First-principles data

| Crystal | Space group | System | Functional | ΔV/V_0 at 1% tensile strain [%] | ΔV/V_0 at 2.5% tensile strain [%] | ΔV/V_0 at 5% tensile strain [%] | ΔV/V_0 at 7.5% tensile strain [%] | ΔV/V_0 at 10% tensile strain [%] | ΔV/V_0 at 12.5% tensile strain [%] |
|---|---|---|---|---|---|---|---|---|---|
| Ge | Fd-3m | ordered alloy with As on 1 of 16 Ge sites, neutral Ge15As cell of symmetry F-43m, in tension along [111], other stresses relaxed | r2SCAN | 0.5 | 1.4 | 3.0 | 4.9 | 6.7 | 8.7 |